DFT results

Ru1 V10 (C2/m, #12), -2% (001) biaxial strain by DFT (PBEsol) -> DOS near EF (about ±0.4 eV) 1.273 states/eV per atom, strain energy 6.050 meV per atom, average in-plane normal stress (+ tensile, − compressive) -3.896 GPa
S2 Se2 Ti1 W1 (P-3m1, #164), +1% (0001) biaxial strain by r2SCAN meta-GGA -> DOS near EF (about ±0.4 eV) 0.267 states/eV per atom